Relaxed structures from a DFT study of the reaction C2H5* + H* → C2H6(g) (recombinative desorption) at two top atoms that face each other across a trough (In-C2H5 and As-H) on otherwise clean InAs(110)

They can include metastable forms and reference structures, such as a clean host or a free molecule. Learned potentials proposed many of the starting structures, and made any amorphous part.

A slab (As30C2H18In30), relaxed in r2SCAN+rVV10 with the first 24 atoms held:
80
Lattice="12.9031 0 0 0 12.1652 0 0 0 27.5" pbc="T T F"
H 0 1.01 6
H 4.301 1.01 6
H 8.602 1.01 6
H 0 7.093 6
H 4.301 7.093 6
H 8.602 7.093 6
H 2.151 3.679 6.18
H 6.452 3.679 6.18
H 10.753 3.679 6.18
H 2.151 9.761 6.18
H 6.452 9.761 6.18
H 10.753 9.761 6.18
In 0 0 7.429
In 4.301 0 7.429
In 8.602 0 7.429
As 2.151 4.562 7.429
As 6.452 4.562 7.429
As 10.753 4.562 7.429
In 0 6.083 7.429
In 4.301 6.083 7.429
In 8.602 6.083 7.429
As 2.151 10.645 7.429
As 6.452 10.645 7.429
As 10.753 10.645 7.429
In 2.148 2.96 9.546
In 6.461 2.957 9.54
In 10.746 2.959 9.541
In 2.158 9.011 9.509
In 6.441 9.024 9.531
In 10.754 9.025 9.531
As 4.304 1.439 9.597
As 8.604 1.422 9.608
As 12.898 1.435 9.598
As 0 7.5 9.617
As 4.302 7.49 9.619
As 8.6 7.514 9.606
As 2.153 4.436 11.738
As 6.465 4.45 11.716
As 10.739 4.453 11.722
In 0 5.967 11.747
In 8.598 6 11.741
As 2.149 10.524 11.676
As 6.456 10.5 11.732
As 10.744 10.497 11.735
In 4.316 12.037 11.684
In 8.599 12.046 11.722
In 12.886 12.035 11.689
In 4.308 5.969 11.762
As 0.012 1.494 13.778
As 4.317 1.486 13.787
As 8.57 1.451 13.843
In 2.208 8.916 13.777
In 10.728 2.979 13.94
As 0.002 7.48 13.928
As 8.586 7.496 13.926
In 6.399 8.993 13.939
In 10.75 9.005 13.95
In 2.185 3.045 14.018
In 6.437 3.062 13.985
As 4.316 7.396 13.952
In 8.601 11.655 15.535
In 4.575 11.782 15.526
In 12.641 11.782 15.5
In 0.035 5.465 15.628
In 8.555 5.488 15.628
As 2.156 10.707 15.8
In 4.288 5.854 16.166
As 2.174 4.207 16.335
As 6.412 4.225 16.315
As 10.742 4.219 16.277
As 6.505 10.298 16.302
As 10.71 10.309 16.304
H 2.156 9.778 16.989
H 3.246 7.758 17.798
H 4.996 7.965 17.757
C 4.199 7.225 17.876
C 4.312 6.487 19.205
H 3.516 5.748 19.325
H 5.261 5.951 19.287
H 4.251 7.17 20.059
